DFT-HSE06 predicts that Cu2PtMn (I4/mmm, no. 139) (+1.5% uniaxial strain parallel to [110]) has a mean atomic volume of 13.8 Å³/atom.

DFT-PBEsol gives Mg2Cu4SiGeS8 (Pm, no. 6) an effective mass of electrons of 0.25 m_0.

mBEEF predicts that InRbPH (P63mc, no. 186) has a harmonic average of the effective mass of holes over crystal directions of 0.301 m_0.

DFT-HSE06 predicts that RhBa4AsBrCl (P2/m, no. 10) (-1% uniaxial strain parallel to [010]) has a calculated minimum vertical band gap of 1.447 eV.

DFT (LDA) predicts that Ba2SeF2 (I4/mmm) has an effective mass of electrons of 1.01 m_0.

DFT-r2SCAN predicts that AlIn2Sc (I-4m2, no. 119) has a theoretical density of 5.914 g cm⁻³, a mean nearest-neighbor separation of 2.988 Å, a lattice parameter along the a axis of 4.226 Å, a cell parameter along the c axis of 9.482 Å and a mean distance d_avg of the 12 nearest atoms from the Sc site of 3.113 Å.

PET-OMAD-S+D3(BJ) (machine-learned potential) gives H2GaCl5 (P1) (remark: without LO-TO splitting) an ω_max(Γ) of 2538 cm⁻¹.

optB88-vdW predicts that Pb4Se3S (Cm, no. 8) has a harmonic average of the effective mass of holes over crystal directions of 0.786 m_0.